compound & symmetry & case & theory & surface formation energy [J/m^2] \\
\hline
Hf$_{4}$GeN$_{3}$(10-13) & P6$_{3}$/mmc, No. 194 & - & r2SCAN+rVV10 & 2.2 \\
palladium platinum silicide PdPtSi & P-62m, No. 189 & (30-32) surface & r²SCAN & 1.6 \\
Ca-Cu-Zn compound Ca$_{2}$Cu$_{3}$Zn$_{14}$ & R-3m, No. 166 & (10-11) surface & r²SCAN & 1.1 \\
silver indium gallium selenide Ag$_{3}$InGa$_{2}$Se$_{6}$ & I-4, No. 82 & (103) surface & r2SCAN+rVV10 & 0.5 \\